chalcopyrite magnesium germanium arsenide by DFT (r2SCAN) => Fröhlich α for holes 0.18, Fröhlich coupling constant α_e 0.11